Calculated properties

compound, space group, method, remark, result
HfWC2, P6_3/mmc, r2SCAN, -, density ρ 14.35 g/cm3; energy relative to competing phases 18 meV atom⁻¹; cohesive energy Ec 8.00 eV per atom; total DOS at the Fermi energy 0.03 per eV per atom
β-Al0.25In0.5Ga1.25O3/β-Al0.5Ga1.5O3 on β-Al1.25In0.5Ga0.25O3(−201), -, a dielectric-dependent hybrid + SOC, -, CBM of the second layer relative to the first layer 0.300 eV; theoretical Eg(first layer) 4.66 eV; theoretical Eg(second layer) 5.28 eV
Fm-3m LiH(100) on Fm-3m NiO(100), -, r²SCAN+rVV10, -, separation work 2.31 J/m^2; minimum interfacial distance 1.80 Å; interfacial dipole shift -1.57 eV
NaCuTa2O6(110), P4_2/nmc, r2SCAN, -, E_surf 1.3 J/m^2
MgVO2, Fd-3m, r2SCAN, -, maximum atomic magnetic moment μ_max 2.11 Bohr magnetons; volume magnetization μ0M 0.00 T; energy advantage of parallel spin alignment over the best alternative arrangement -315.3 meV per magnetic atom
LaSe(100) (Fm-3m)/LiZn(100) (Fd-3m) interface, -, r²SCAN+rVV10, -, separation work 1.18 J/m^2; minimum interfacial distance 2.55 Å; work function of the film minus that of the substrate -1.04 eV
Ti2O(10-10) (P-3m1)/BaSnO3(100) (Pm-3m) interface, -, r²SCAN+rVV10, -, minimum interfacial distance 1.85 Å; interfacial dipole shift -0.228 eV
V(110) on HfO2(−111) (baddeleyite structure), -, r²SCAN+rVV10, this method failed a lab check: a work of adhesion's change between two substrates, ideal work of separation (W_sep) 2.53 J/m^2; adhesion work (no more than twice the surface energy of the metal) 2.53 J/m^2; Young's contact angle 97.8 degrees
Cu(100) (Fm-3m)/Sr3V2O8(01-15) (R-3m) interface, -, r²SCAN+rVV10, this method failed a lab check: work of separation, separation work 0.964 J/m^2
Ni2Ge/In2AsP(110) stack, -, r2SCAN, -, interface energy 0.887 J/m^2
Ni2Si/ZnS(110) stack, -, r²SCAN with HSE06 band edges, this method failed a lab check: a barrier's change between two contacts on one III–V crystal; this method failed a lab check: a barrier's change between two nitrides or other such compounds on Si or Ge, electron Schottky barrier 1.27 eV; hole Schottky barrier 2.09 eV
Cu2Mg3S4, P4_2/nmc, r2SCAN, -, formation enthalpy -1.1 eV per atom